Formula & Case & Functional & Remark & Molecular desorption activation energy from the local Arrhenius slope at 400 °C [eV] & Base-10 logarithm of the rate constant for desorption of the intact molecule in s⁻¹ at 250 °C & Base-10 logarithm of the rate constant for desorption of the intact molecule in s⁻¹ at 400 °C & Base-10 logarithm of the rate constant for desorption of the intact molecule in s⁻¹ at 550 °C \\
\hline
amorphous Al$_{2}$O$_{3}$ with 7.2 OH/nm² & MoO2Cl2 adsorbed on a full inhibitor layer of iodoethane (bound by EtI + H* → C2H5* + HI; 4.5 per nm²), less one molecule per cell,, surface cell area 1.11 nm² & transition-state theory on HSE06-D3(BJ)//r2SCAN+rVV10 & not checked against measurements; one patch of a glass that a learned potential made; the slab has a lower form; with estimated vibrations & 1.20 & 6.2 & 8.8 & 10.5 \\